## gallium zinc oxide (amorphous, 2 Ga per 1 Zn), O atom (of a hydroxyl; neighbours Zn at 2.03 Å (which has 4 O), Ga at 2.04 Å (5 O), Zn at 2.15 Å (4 O); H at 0.970 Å; 0.97 Å from the defect) at interstitial H (charge -1; as a hydroxyl; nearest metals Ga at 2.4 Å, Zn at 2.4 Å, Zn at 2.5 Å, Ga at 3.0 Å and Ga at 3.4 Å)
r2SCAN results
remark: not checked against measurements; a learned potential made the glass; metals trap two of the electrons; includes a lasting rearrangement of the glass; without the cell's charged background, about 0.2 eV higher per unit of positive charge; with the core hole its sign may differ
initial-state O 1s binding energy relative to the average for oxygen in the defect-free film: 1.31 eV
change in the atom's initial-state O 1s binding energy on introducing the defect: 2.08 eV

## Nb, vacancy–Cr defect pair (V_Nb–Cr_Nb), lowest-energy state along the hop path
PBEsol results
site-projected magnetic moment at the solute, μ_solute: 0.0 μ_B
difference in total spin moment between the defective and perfect supercells, M(defect) − M(perfect): 0.0 μ_B

## amorphous 5:1:6 indium-gallium-zinc oxide, O atom (bonded to 2 In, 1 Ga and 1 Zn; 2.85 Å from the defect) at an O vacancy with one H 2.7 Å away (charge -1; as H on metal; the missing O was bonded to 1 In and 3 Zn; the metals nearest to the vacant site are Zn at 1.6 Å, Zn at 1.8 Å, In at 2.0 Å, Zn at 2.2 Å and Zn at 3.1 Å)
r2SCAN results
remark: not checked against measurements; a learned potential made the glass; it may ionize in a larger cell; metals trap two of the electrons, and in HSE06 such forms are almost never as stable as charge +1; without the cell's charged background, about 0.2 eV higher per unit of positive charge; with the core hole its sign may differ
initial-state O 1s binding energy relative to the average for oxygen in the defect-free film: 0.09 eV
change in the atom's initial-state O 1s binding energy on introducing the defect: -0.10 eV

## amorphous In-Ga-Zn oxide (In:Ga:Zn = 2:1:2), In atom (neighbours O at 2.02, 2.11, 2.14 and 2.23 Å; nearest metal Ga at 2.95 Å; 2.4 Å from the defect) at an O vacancy (charge +2; the missing O was bonded to 2 In and 1 Ga; nearest metals Ga at 2.0 Å, In at 2.4 Å, In at 2.4 Å, Zn at 3.1 Å and Ga at 3.3 Å)
r2SCAN ΔSCF results
remark: not checked against measurements; a learned potential made the glass; without the cell's charged background, about 0.2 eV higher per unit of positive charge
ΔE_B(In 3d) with respect to the pristine-film In average: 0.97 eV

## chlorine-on-oxygen substitutional defect in amorphous indium-gallium-zinc oxide (In:Ga:Zn molar ratio of 1:3:2), site-averaged
r2SCAN + transition-state theory results
remark: a learned potential made the glass; not checked against measurements; a lower hop is often missed; one hop doesn't show how mobile it is
lg of the lowest-barrier Cl migration-hop rate in s⁻¹, charge +1, at 100 °C: -5.4
lg of the lowest-barrier Cl migration-hop rate in s⁻¹, charge +1, at 250 °C: -0.1
lg of the lowest-barrier Cl migration-hop rate in s⁻¹, charge +1, at 400 °C: 2.8

## HfN (space group Fm3̄m), dissolved Nb, chemical potentials bounded by the elemental phases or spontaneous vacancy formation, competing compounds not considered
PBEsol on r2SCAN geometries results
remark: the same calculation in r2SCAN missed its lab check
Q (V_Hf mechanism, equilibrium, Hf-rich, from the most stable site): 6.61 eV
equilibrium E_a for Hf-vacancy-assisted diffusion from the ground-state site, N-rich: 4.71 eV

## 4H-SiC, F–B defect pair (F_C–B_Si), 4H polytype, charge +1, spin 1/2, on the hexagonal site of Si and the quasi-cubic site of C, about C1 symmetry, nucleus: B with 3 C at 1.63 to 1.64 Å, part of the defect, 3.68 Å from the atom with the most spin
DD-PBE0 on HSE06 geometries results
remark: this charge is never the stable one
a_iso(¹¹B): 6.32 MHz
¹¹B anisotropic hyperfine constant b (A∥ = a + 2b): 3.40 MHz
boron-11 quadrupole coupling constant (QCC): 3.98 MHz
Voronoi atomic spin population ρ: 0.051 electrons

## pristine anatase TiO₂(001), etch step CHF3(g) → CF2 (near the surface, with no covalent bond to it) + F (on 1 Ti) + H (on 1 O), with the surface's Ti-O parted (CHF3 breaking its C-F bond), surface unit cell of 1.28 nm²
rev-vdW-DF2//r2SCAN+rVV10 results
remark: not checked against measurements; a higher saddle may lie on the way; other bonds change too; the saddle covers only a later part of the step; the saddle covers only part of the step; the surface is metastable, as it has a lower form
E_a,rev: 0.14 eV

## amorphous Si2N2O with 1.7 NH2, 3.4 OH and 3.4 NH per nm², O atom (bonded to C, and to Si of the surface; accepting an H bond from O) of intact adsorbed MeCHO, coverage 0.85 per nm²
PBEsol ΔSCF on r2SCAN+rVV10 geometries results
remark: its lab check passed, but had no case like this; one small patch, and a learned potential made the glass; the surface is metastable, as it has a lower form; at best metastable, as a reacted form is lower
O 1s core-level binding energy (CLBE, from the surface's pre-adsorption vacuum level, aligned to one measured peak): 537.05 eV
O 1s binding energy shift relative to the substrate peak: 0.70 eV

## reaction SiF* + H* → HF* + Si* on Si-terminated ZrSi2(021) (axes c < a < b)
r2SCAN+rVV10//rev-vdW-DF2 results
remark: not checked against measurements
Δ_rE for separately adsorbed species: 1.78 eV

## gas-phase abstraction Rh(EtCp)(cod) + CH3 → Rh(cyclo[C(CHCH3)CHCHCHCH])(cod) + CH4, cod: 1,5-cyclooctadiene
ωB97M-V//ωB97X-D3(BJ) results
Eckart κ(T) for the highest transition state at T = 100 °C: 7.5
Eckart κ(T) for the highest transition state at T = 200 °C: 3.3
Eckart κ(T) for the highest transition state at T = 300 °C: 2.2
Eckart κ(T) for the highest transition state at T = 400 °C: 1.8

## WN (space group Pm3̄m), He at an interstitial site, at 1 bar He, assuming no compound formation
RPBE on rescaled r2SCAN geometries results
remark: not checked against measurements
log10 of the equilibrium concentration of dissolved He in atoms per host atom at 100 °C: -31.8
log10 of the equilibrium concentration of dissolved He in atoms per host atom at 400 °C: -20.9
log10 of the equilibrium concentration of dissolved He in atoms per host atom at 800 °C: -15.9

## non-crystalline InGaZnO₄, Zn atom (bonded to 3 O; 3.94 Å from the defect) at an O vacancy (charge +2; the missing O was bonded to 3 In; nearest metals In at 2.1 Å, In at 2.2 Å, In at 2.4 Å, Ga at 3.2 Å and In at 3.3 Å)
r2SCAN results
remark: not checked against measurements; a learned potential made the glass; without the cell's charged background, about 0.2 eV higher per unit of positive charge; with the core hole its sign may differ
initial-state Zn 1s binding energy relative to the average for zinc in the defect-free film: 0.91 eV
change in the atom's initial-state Zn 1s binding energy on introducing the defect: 0.11 eV

## GaN(11̄00)–SiO₂ interface structure, Ga atom (bonded to 3 N at 1.99 to 2.02 Å; 0.0 Å from the defect's centre; 0.6 Å into the GaN from the interface) at a Ga dangling bond (backed by three N) (charge 0; spin moment 1 μB; 0.6 Å into the GaN from the interface) in a stack
PBEsol ΔSCF on HSE06 geometries results
remark: atoms' shifts narrowly missed their lab check; one small model of the interface; the mean of any spin-split line
Ga 2p binding energy minus its average over interior sites of the GaN without the defect: -0.23 eV

## substrate-free Hf₀.₅Zr₀.₅O₂ film with a thickness of 8 cation layers, cut parallel to the (101) plane of the polar Pca21 crystal, polarization along the c axis, alternating Hf/Zr layers, coverage of 1 NH₃ per 37 Å² on each surface
r2SCAN on r2SCAN+rVV10 geometries results
remark: not checked against measurements; includes the effect of the field from its faces' net charge; the bare film is only metastable; it may have no barrier to the lower form; only metastable
average adsorption energy E_ads per NH₃ molecule, referenced to the clean slab (negative if favourable): -1.618 eV

## co-substituted orthorhombic Hf₀.₅Zr₀.₅O₂ (space group Pbcn, No. 60) with 6.25% Al occupancy of the cation sites and 3.12% F occupancy of the anion sites, zero pressure, one Hf₁₅Zr₁₅Al₂O₆₂F₂ SQS
r2SCAN results
remark: not checked against measurements
calculated bandgap (counting any defect levels): 5.0 eV

## amorphous HfO₂ with a surface fluorine density of 6.7 nm⁻², C atom (bonded to 3 H and In; C-In 2.14 Å) of intact adsorbed InMe3, adsorbate coverage of 0.84 per nm²
HSE06 ΔSCF on r2SCAN+rVV10 geometries results
remark: not checked against measurements; one small patch, and a learned potential made the glass; the surface is metastable, as it has a lower form
shift in carbon 1s binding energy from that of carbon bonded to 3 H and In in trimethylindium vapour: -0.48 eV

## indium gallium oxide (amorphous, 3 In per 1 Ga), O atom (bonded to 4 In; 2.85 Å from the defect) at interstitial H (charge -1; as H on metal; nearest metals In at 1.8 Å, Ga at 2.1 Å, In at 2.7 Å, In at 2.9 Å and In at 3.3 Å)
r2SCAN results
remark: not checked against measurements; a learned potential made the glass; usually not the lowest form at this charge; without the cell's charged background, about 0.2 eV higher per unit of positive charge; with the core hole its sign may differ
initial-state O 1s binding energy relative to the average for oxygen in the defect-free film: 0.26 eV
change in the atom's initial-state O 1s binding energy on introducing the defect: -0.04 eV

## MoN (space group Pnma), Cdᵢ diffusion, a > c > b
r2SCAN results
remark: not checked against measurements; the perfect host can distort, which makes this less sure
activation energy for migration in the [010] direction: 2.75 eV
activation energy for migration within the (001) plane: 3.00 eV
activation energy for migration in three dimensions: 3.19 eV
transition-state solution energy of Cd, highest saddle, vs. elemental bulk Cd: 13.55 eV
E_int − E_min, with E_int for the true interstitial and E_min for the lowest-energy form, on a host site: 2.43 eV
E_m for the direct interstitial mechanism, solute never residing on a host site: 0.80 eV

## hydroxylated hexagonal La₂O₃(0001) (10.0 OH/nm²), surface O atom (bonded to H and La, and to Al of the adsorbate; 0.2 Å above the adsorbate-free surface's top heavy atom) beside the adsorbed product of the step O-H* + O-AlMe2* → (O)2AlMe* + CH4 (earlier: AlMe3 monomer binds at O-H and loses Me as CH4), adsorbate coverage of 0.83 per nm²
HSE06 ΔSCF on r2SCAN+rVV10 geometries results
remark: its lab check passed, but had no case like this; one of several forms of this termination; the surface is metastable, as it has a lower form; the substrate's O line converged slowly; the product may have lower forms; a little less sure, as it converged slowly
O 1s binding energy shift relative to the substrate peak: 3.33 eV

## perovskite (SrHfO₃)_8 cell with Zn occupying 1 and Nb occupying 2 of the Hf positions, lowest-energy arrangement found, stress-free, space group P1̄, pseudocubic axes with a ≤ b ≤ c, single domain at 0 K, clamped strain
r2SCAN+rVV10 with PBEsol's Born charges and ε∞ results
remark: this method missed its lab check
isotropic average of the static dielectric tensor: 37.2
static ε_r (E ∥ a): 38.0
static permittivity ε_b: 37.9
c-axis static dielectric constant: 35.9

## W diffusion along the coincidence interface of Mo(001) with TiN(001), 8:9 coincidence cell, rotation angle 45°, TiN strained by -0.7% and -0.7%
r2SCAN results
remark: this method missed its lab check; an idealized interface
segregation energy referenced to the solute's lowest-energy site in bulk Mo (negative values favor segregation): 0.15 eV

## Ca-doped antipolar orthorhombic Pbca ZrO₂ with 6.25% Ca on the cation sites and 3.12% charge-compensating O vacancies on the O sites, epitaxially strained to the (111) plane of the polar phase at -2% biaxial strain, in its own lowest-energy orientation, single Zr₃₀Ca₂O₆₂ SQS
HSE06 on r2SCAN+rVV10 geometries results
remark: not checked against measurements
calculated bandgap (counting any defect levels): 5.3 eV

## Cu at the Σ19 (331)[11̄0] symmetric tilt grain boundary in fcc Al, interstitial segregant, 5.75 atoms/nm² of boundary
r2SCAN results
minimum Cu-Al distance: 2.42 angstrom
shortest Cu-Cu contact: 2.82 angstrom
grain boundary expansion relative to the clean boundary, measured along the boundary normal: 0.53 angstrom